Simulation summary

Q: What does DFT (PBEsol) give for BiTeF in P6<sub>3</sub>mc?
A: The theoretical energy band gap is 1.06 eV.